Calculated properties

We ran transition-state theory with Eckart tunneling on PBE0-D3(BJ)//ωB97X-D3(BJ) on the gas-phase formation of Al(HCOO)(CH3)2 and HCl from Al(CH3)2Cl and HCOOH by protonolysis (remark: the same calculation in ωB97M-V missed its lab check on rates; overstated, as the saddle lies below the reactants) and found that its decadic logarithm of the reaction rate constant in cm³ per molecule per second at 100 °C in the high-pressure limit is -12.4, its decadic logarithm of the reaction rate constant in cm³ per molecule per second at 200 °C in the high-pressure limit is -12.7, its decadic logarithm of the reaction rate constant in cm³ per molecule per second at 300 °C in the high-pressure limit is -12.9 and its decadic logarithm of the reaction rate constant in cm³ per molecule per second at 400 °C in the high-pressure limit is -13.0.

When the gas-phase protolysis Ru(EtCp)(dmpd) + CH3OH → Ru(CH3O)(dmpd) + EtCpH (EtCpH: 1-ethylcyclopentadiene, dmpd: 2,4-dimethylpentadienyl) is calculated with transition-state theory with Eckart tunneling on r2SCAN-D4//ωB97X-D3(BJ) (remark: the same calculation in ωB97M-V missed its lab check on rates), the decadic logarithm of the reaction rate constant in cm³ per molecule per second at 100 °C in the high-pressure limit is -33.7, the decadic logarithm of the reaction rate constant in cm³ per molecule per second at 200 °C in the high-pressure limit is -28.8, the decadic logarithm of the reaction rate constant in cm³ per molecule per second at 300 °C in the high-pressure limit is -26.2 and the decadic logarithm of the reaction rate constant in cm³ per molecule per second at 400 °C in the high-pressure limit is -24.5.

We ran transition-state theory with Eckart tunneling on PW6B95-D3(BJ)//ωB97X-D3(BJ) on the gas-phase protolysis MoO2Br2 + (CH3)3CNH2 → MoO2((CH3)3CNH)Br + HBr (remark: the same calculation in ωB97M-V missed its lab check on rates) and found that its decadic logarithm of the reaction rate constant in cm³ per molecule per second at 100 °C in the high-pressure limit is -21.0, its decadic logarithm of the reaction rate constant in cm³ per molecule per second at 200 °C in the high-pressure limit is -19.8, its decadic logarithm of the reaction rate constant in cm³ per molecule per second at 300 °C in the high-pressure limit is -19.1 and its decadic logarithm of the reaction rate constant in cm³ per molecule per second at 400 °C in the high-pressure limit is -18.5.

When the gas-phase formation of RuOClF3 and HF from RuOF4 and HCl by protonolysis is calculated with transition-state theory with Eckart tunneling on PBE0-D3(BJ)//ωB97X-D3(BJ) (remark: the same calculation in ωB97M-V missed its lab check on rates; part of the path wasn't followed, so the barrier may be higher), the decadic logarithm of the reaction rate constant in cm³ per molecule per second at 100 °C in the high-pressure limit is -18.4, the decadic logarithm of the reaction rate constant in cm³ per molecule per second at 200 °C in the high-pressure limit is -17.3, the decadic logarithm of the reaction rate constant in cm³ per molecule per second at 300 °C in the high-pressure limit is -16.5 and the decadic logarithm of the reaction rate constant in cm³ per molecule per second at 400 °C in the high-pressure limit is -15.9.